Simulation summary

- arsenic-antimony-tellurium glass (12 at.% As, 31 at.% Sb and 57 at.% Te): r2SCAN with HSE06's shift (remark: a learned potential made the glass; this method failed a lab check: Tauc gap, between like materials) calculated optical band gap E$_g$ from the Tauc plot 0.656 eV
- Hf$_{15.5}$Ti$_{12.7}$Al$_{6.2}$O$_{65.6}$ glass: r2SCAN meta-GGA (remark: a learned potential made the glass) total dielectric constant (electronic + ionic) 18.8
- Si$_{31}$Sr$_{3.4}$O$_{65.5}$ glass: r2SCAN meta-GGA (remark: a learned potential made the glass) formation energy per atom (ΔE$_f$) -2.955 eV/atom
- Si$_{35.1}$Ca$_{5.2}$O$_{28}$N$_{31.6}$ glass: r2SCAN meta-GGA (remark: a learned potential made the glass) total dielectric constant (electronic + ionic) 7.61
- Al$_{16.9}$Ba$_{10.7}$Si$_{9.3}$La$_{7.6}$O$_{34.4}$N$_{21.1}$ glass: r2SCAN with HSE06's shift (remark: a learned potential made the glass) calculated optical band gap E$_g$ from the Tauc plot 3.89 eV, index of refraction at 633 nm 1.944
- Si$_{24.7}$Al$_{11}$Y$_{2.3}$O$_{47.1}$N$_{14.9}$ glass: r2SCAN meta-GGA (remark: a learned potential made the glass) calculated band gap E$_g$ including band-tail states 3.85 eV
- Si$_{32}$Ba$_2$O$_{66}$ glass: r2SCAN meta-GGA (remark: a learned potential made the glass) total dielectric constant (electronic + ionic) 4.71
- amorphous Co85B10Y5: r2SCAN meta-GGA (remark: a learned potential made the glass) density 8.215 g/cm³, mean number of nearest neighbours 12.2, average bond length 2.505 Å, formation energy per atom (E$_{form}$) 0.0503 eV/atom
- antimony-tellurium-sulfur glass (5 at.% Sb, 87 at.% Te and 8 at.% S): r2SCAN with HSE06's shift (remark: a learned potential made the glass) index of refraction at 1550 nm 5.173
- amorphous Si72H28 at 1.887 g/cm³: r2SCAN meta-GGA (remark: a learned potential made the glass) total dielectric constant (electronic + ionic) 10.1
- germanium-selenium-sulfur glass (5 at.% Ge, 16 at.% Se and 79 at.% S): r2SCAN with HSE06's shift (remark: a learned potential made the glass) index of refraction at 1550 nm 2.111
- In$_{16.1}$Sn$_{10.6}$Hf$_{8.1}$Zn$_{1.8}$O$_{63.4}$ glass: r2SCAN with HSE06's shift (remark: a learned potential made the glass) index of refraction at 633 nm 2.082
- Zn$_{38.1}$Ga$_{9.5}$O$_{52.4}$ glass: r2SCAN with HSE06's shift (remark: a learned potential made the glass) index of refraction at 633 nm 2.019
- Sn$_{15.8}$Ge$_{9.1}$In$_{6.3}$Ga$_{3.9}$O$_{65}$ glass: r2SCAN with HSE06's shift (remark: a learned potential made the glass) index of refraction at 633 nm 2.017
- silver-silicon-tellurium glass (19 at.% Ag, 11 at.% Si and 70 at.% Te): r2SCAN with HSE06's shift (remark: a learned potential made the glass) index of refraction at 1550 nm 4.500
- arsenic-tellurium glass (16 at.% As and 84 at.% Te): r2SCAN+rVV10 (remark: a learned potential made the glass) density 5.627 g/cm³, modulus of elasticity in tension 18.0 GPa, mean number of nearest neighbours 2.35, average bond length 2.777 Å, formation energy per atom (E$_{form}$) 0.126 eV/atom